DFT results

hybrid DFT (HSE06) run on Cs2HgF4 (I4/mmm) finished: calculated band gap = 3.78 eV